Simulation summary

Within r2SCAN + T-matrix and Boltzmann transport, Na on Si's site in 3C-SiC (F-43m) (neutral, 3 unpaired electrons) (remark: this method missed its lab check; leaves out scattering by the defect's spin or reorientation; may not be converged in the phonon mesh; the change in the bonds probably reaches beyond the atoms calculated) is found to have a threshold defect concentration (10% decrease in lattice thermal conductivity κ_lat, 300 K) of 3.1e+18 cm⁻³ and a threshold defect concentration (50% decrease in lattice thermal conductivity κ_lat, 300 K) of 6.9e+19 cm⁻³.

Within r2SCAN + T-matrix and Boltzmann transport, a Na-on-In substitution (NaIn) in IGZO (R3m) (ordered model, charge -2, no free-carrier scattering, averaged over directions) (remark: this method missed its lab check on dopants that give free carriers; the defect's scattering is probably a little low; the change in the bonds probably reaches beyond the atoms calculated; the real, disordered material conducts heat much less well) is found to have a threshold defect concentration (10% decrease in lattice thermal conductivity κ_lat, 300 K) of 5.9e+19 cm⁻³ and a threshold defect concentration (50% decrease in lattice thermal conductivity κ_lat, 300 K) of 9.3e+20 cm⁻³.